Simulation summary

With r²SCAN+rVV10, we obtain for Ti3AlC2 (P63/mmc) a C33 of 324 GPa, a C44 of 132 GPa and a C66 of 152 GPa.